DFT results

[LDA] Pb8S3Se4Te (R3m) (remark: doubtful: it includes the strain energy of another functional's geometry): formation enthalpy = -0.49 eV per atom
[HSE06] SnInSr (P6_3mc): formation enthalpy = -0.44 eV per atom
[vdW-DF-cx] RhYP (P-62m) (remark: doubtful: it includes the strain energy of another functional's geometry): formation enthalpy = -1.30 eV per atom
[LAK] KMg2Cd2As3 (R-3m) (remark: doubtful: it includes the strain energy of another functional's geometry): formation enthalpy = -0.54 eV per atom